DFT results

MoCl5 adsorbed on a full inhibitor layer of benzenethiol (bound by PhSH → C6H5S* + ½ H2; 2.0 per nm²) on clean W(110) surface (A = 1.48 nm² per cell) was studied in transition-state theory on r2SCAN+rVV10 (remark: not checked against measurements; the inhibitors move aside, over an unknown barrier; with estimated vibrations), where its log10 of the prefactor of molecular desorption in s⁻¹ at 400 °C equals 18.7. HfCl4 adsorbed on a full inhibitor layer of acetic acid (bound by AcOH + OH* → C2H3O2* + H2O; 4.5 per nm²) on hydroxylated m-ZrO2(-111), bridging OH coverage 4.5 nm⁻² (A = 1.33 nm² per cell) was studied in transition-state theory on r2SCAN+rVV10 (remark: not checked against measurements; the adsorbed precursor has a lower state, perhaps behind a barrier; with estimated vibrations), where its log10 of the prefactor of molecular desorption in s⁻¹ at 250 °C equals 17.3. Within transition-state theory on r2SCAN+rVV10, H2 adsorbed on AlN(0001), with NH2 on three in four of the top Al atoms and NH3 on the rest, carrying the product of N-H* + RuCp2 → N-Ru(C5H5)* + CpH (1.00 nm² cell) (remark: not checked against measurements; the polar slab has an unscreened field; the reference surface relaxed to a lower form) is found to have a log10 of the prefactor of molecular desorption in s⁻¹ at 250 °C of 12.5, a log10 of the rate constant for non-dissociative desorption in s⁻¹ at 150 °C of 12.8, a log10 of the rate constant for non-dissociative desorption in s⁻¹ at 250 °C of 12.8, a log10 of the rate constant for non-dissociative desorption in s⁻¹ at 350 °C of 12.7 and a log10 of the rate constant for non-dissociative desorption in s⁻¹ at 450 °C of 12.7. H2 adsorbed on amorphous MoO3 with 4.1 OH per nm² (a model of molybdenum's native oxide), carrying the product of MoOCl4 → MoOCl3* + Cl* (A = 1.46 nm² per cell) was studied in transition-state theory on r2SCAN+rVV10 (remark: not checked against measurements; one patch of a glass that a learned potential made; the precursor's own reaction is doubtful), where its log10 of the prefactor of molecular desorption in s⁻¹ at 250 °C equals 11.3, its log10 of the rate constant for non-dissociative desorption in s⁻¹ at 150 °C equals 12.1, its log10 of the rate constant for non-dissociative desorption in s⁻¹ at 250 °C equals 11.9, its log10 of the rate constant for non-dissociative desorption in s⁻¹ at 350 °C equals 11.8 and its log10 of the rate constant for non-dissociative desorption in s⁻¹ at 450 °C equals 11.7. Within transition-state theory on r2SCAN+rVV10, HfI4 adsorbed on a full inhibitor layer of (dimethylamino)trimethylsilane (bound by SiMe3(NMe2) + H* → SiC3H9* + C2H7N; 2.5 per nm²), less one molecule per cell, on amorphous HfO2 surface with an OH density of 6.7 nm⁻² (A = 1.19 nm² per cell) (remark: not checked against measurements; it binds more strongly between the inhibitors; one patch of a glass that a learned potential made; with estimated vibrations) is found to have a log10 of the prefactor of molecular desorption in s⁻¹ at 250 °C of 18.5, a log10 of the rate constant for non-dissociative desorption in s⁻¹ at 150 °C of 1.5, a log10 of the rate constant for non-dissociative desorption in s⁻¹ at 250 °C of 4.8 and a log10 of the rate constant for non-dissociative desorption in s⁻¹ at 350 °C of 7.0. Within transition-state theory on r2SCAN+rVV10, HfCl4 adsorbed on a full inhibitor layer of aniline (bound by aniline → C6H6N* + ½ H2; 4.3 per nm²), less one molecule per cell, on bare NiAl(110) surface (A = 0.92 nm² per cell) (remark: not checked against measurements; with estimated vibrations) is found to have a log10 of the prefactor of molecular desorption in s⁻¹ at 250 °C of 17.1, a log10 of the rate constant for non-dissociative desorption in s⁻¹ at 250 °C of 11.6 and a log10 of the rate constant for non-dissociative desorption in s⁻¹ at 350 °C of 12.5. Within transition-state theory on r2SCAN+rVV10, RuO4 adsorbed on a full inhibitor layer of butyltrihydroxysilane (bound by Si(nBu)(OH)3 → SiC4H11O3* + ½ H2; 5.6 per nm²), less one molecule per cell, on bare TiN(100) surface (A = 1.78 nm² per cell) (remark: not checked against measurements; its electronic state is in doubt; the adsorbed precursor is ionized, so this holds only at about one per cell; with estimated vibrations) is found to have a log10 of the prefactor of molecular desorption in s⁻¹ at 250 °C of 15.4. Within transition-state theory on r2SCAN+rVV10, MoCl5 adsorbed on a full inhibitor layer of trimethoxy(propyl)silane (bound by Si(nPr)(OMe)3 → SiC6H15O3* + ½ H2; 1.4 per nm²) on clean Co(0001) surface (A = 1.47 nm² per cell) (remark: not checked against measurements; with estimated vibrations) is found to have a log10 of the prefactor of molecular desorption in s⁻¹ at 400 °C of 17.9.